Simulation summary

According to r2SCAN, a (001)-oriented surface of orthorhombic Zr₂Hf (Cmcm) (7.6 Å thick) has a vacuum work function of 4.27 eV.
At the r2SCAN level, a (101)-oriented surface of tetragonal Cu₃ScY₂ (P4/mmm) (12.7 Å thick) shows a vacuum work function of 3.33 eV.
At the PBEsol level, the (101) surface of Sc3CoCu2 (P4/mmm) (9.0 Å film) shows a vacuum work function of 3.48 eV.
At the r2SCAN level, a (001)-oriented surface of orthorhombic InAu (Cmcm) (10.7 Å thick) shows a vacuum work function of 4.40 eV.
According to r2SCAN, a (001) slab of IrTiSc (~8 Å thick, indexed on the ordered crystal's axes, outermost Sc replaced by Y) (remark: doubtful) has a vacuum work function of 2.98 eV.
According to HSE06, a (112̄0)-oriented surface of trigonal Ag₃CaSr₂ (P3̄m1) (8.0 Å thick) has a vacuum work function of 2.61 eV.
At the PBEsol level, a (100)-oriented surface of orthorhombic GaZnSr (Imm2) (6.9 Å thick) shows a vacuum work function of 3.26 eV.
According to r2SCAN+SOC, a (010)-oriented surface of orthorhombic AlY₄Se₂ (Cmcm) (13.2 Å thick) has a vacuum work function of 2.98 eV.